Calculated properties

Q: What does r2SCAN+rVV10 give for ZnO (wurtzite), Cd content 8.33% of cation sites ((0001) film at 0% biaxial strain, one quasi-random Zn44Cd4O48 cell) (remark: not checked against measurements)?
A: The piezoelectrically stiffened longitudinal sound velocity along the c axis is 6.25 km s⁻¹.

Q: What does r2SCAN give for w-Zn0.67Mg0.33O with 4.17% Ge and 4.17% compensating vacancies on the cation sublattice (stress-free, one quasi-random Zn28Mg16Ge2O48 cell) (remark: not checked against measurements)?
A: The piezoelectrically stiffened longitudinal sound velocity along the c axis is 6.33 km s⁻¹.

Q: What does LDA give for wurtzite Zn0.67Mg0.33O with La on 4.17% of the cation sites and compensating vacancies on 2.08% of the cation sites (stress-free, one quasi-random Zn29Mg16La2O48 cell) (remark: not checked against measurements)?
A: The piezoelectrically stiffened longitudinal sound velocity along the c axis is 6.39 km s⁻¹.

Q: What does PBEsol give for ZnS (wurtzite), Cd content 33.3% of cation sites (stress-free, one quasi-random Zn32Cd16S48 cell) (remark: not checked against measurements)?
A: The piezoelectrically stiffened longitudinal sound velocity along the c axis is 5.33 km s⁻¹.

Task: estimate the PBEsol result for wurtzite Zn0.67Mg0.33O with Na on 8.33% of the cation sites and compensating vacancies on 4.17% of the O sites (stress-free, one quasi-random Zn28Mg16Na4O46 cell) (remark: not checked against measurements).
Answer: piezoelectrically stiffened longitudinal sound velocity along the c axis 6.27 km s⁻¹

Task: estimate the HSE06 result for ZnO (wurtzite), Mn content 4.17% of cation sites (stress-free, one quasi-random Zn46Mn2O48 cell) (remark: not checked against measurements).
Answer: piezoelectrically stiffened longitudinal sound velocity along the c axis 6.44 km s⁻¹

Task: estimate the LDA result for w-ZnO with 2.08% Zr and 2.08% compensating vacancies on the cation sublattice (stress-free, one quasi-random Zn46ZrO48 cell) (remark: not checked against measurements).
Answer: piezoelectrically stiffened longitudinal sound velocity along the c axis 6.30 km s⁻¹

Q: What does PBEsol give for cation-substituted wurtzite AlN with 25 Mg and 25 Zr atoms per 100 cation sites and all dopants in every other cation layer perpendicular to the c axis (stress-free, Al24Mg12Zr12N48 cell)?
A: The piezoelectrically stiffened longitudinal sound velocity along the c axis is 7.51 km s⁻¹.